Simulation summary

According to ωB97M-V//ωB97X-D3(BJ), the reaction Sr(OH)2⁺(g) → Sr(OH)⁺(g) + OH(g) (remark: not checked against measurements) has an E_diss at 0 K of 1.09 eV.

According to ωB97M-V//ωB97X-D3(BJ), the gas-phase dissociation dmae⁻ → CH2NMe2⁻ + HCHO (parent molecule: 2-dimethylaminoethoxyl radical) (remark: not checked against measurements) has an E_diss at 0 K of 2.25 eV.

At the ωB97M-V//ωB97X-D3(BJ) level, the gas-phase dissociation InMe2Ph⁻ → InMePh + CH3⁻ (remark: not checked against measurements) shows an E_diss at 0 K of 3.18 eV.

At the ωB97M-V//ωB97X-D3(BJ) level, the gas-phase dissociation InBr3(C2H4)⁺ → InBr3⁺ + C2H4 (remark: not checked against measurements) shows an E_diss at 0 K of 1.15 eV.